Simulation summary

1. the gas-phase protolysis SiClI(CH3)2 + HI → SiClI2CH3 + CH4: ωB97X-D3(BJ) distance between the newly bonded Si and I atoms in the first product 2.41 Å, Mayer bond index for the Si-I bond formed in the first product 1.19, Hirshfeld stockholder charge on the first product's silicon atom 0.27 e, length of the newly formed H–C bond in the second product 1.10 Å, MBO(H–C) for the new bond in the second product 1.00